DFT results

compound, symmetry, case, functional, calculated Eg (direct) [eV]
ordered Zr0.25Ti0.75O2, P2/m, -1% equibiaxial strain in (010), SCAN, 2.377
Pb2SnSeTe2, P-3m1, +1.2% [11-20] uniaxial strain, r2SCAN, 0.610